silicon–rubidium neutral-atom pair in isolation, lowest electronic state found, head-on collision, vs. center-of-mass energy by scalar-relativistic LDA (remark: not checked against measurements) → distance of closest approach at 1 eV 2.135 Å, distance of closest approach at 3 eV 1.910 Å, distance of closest approach at 10 eV 1.613 Å, distance of closest approach at 30 eV 1.333 Å, distance of closest approach at 100 eV 1.025 Å, distance of closest approach at 300 eV 0.741 Å